Calculated properties

## Pa-3 CuS2(100) on Fm-3m Li2Te(111)
r2SCAN+rVV10 results
shortest film–substrate distance: 2.45 Å
interface dipole barrier: 0.731 eV

## Cmcm Y3Ge4(001) on Pnma Sr2Si(001)
r2SCAN+rVV10 results
shortest film–substrate distance: 2.36 Å
interface dipole barrier: 1.99 eV

## Ge(100) with a Mo2B(211) overlayer, fit 2
r2SCAN+rVV10 results
shortest film–substrate distance: 2.57 Å
interface dipole barrier: 0.302 eV

## LiH(100) with an Ir(100) overlayer, fit 2
r2SCAN+rVV10 results
shortest film–substrate distance: 1.66 Å
interface dipole barrier: 4.17 eV